Simulation summary

CoCuBi (space group F-43m) was studied in DFT (PBEsol) (remark: without LO-TO splitting), where its top zone-centre optical mode equals 192 1/cm.